Computed values

[WC] Ti2CN [R-3m]: electronic DOS in a window of about ±0.2 eV centered on the Fermi energy = 0.333 states/eV per atom, avg. Fermi velocity vF = 5.930 10⁵ m/s
[SevenNet-l3i5 (machine-learned potential)] Hf3Co3Ge2Si [P-6]: volume per atom = 15.0 A^3/atom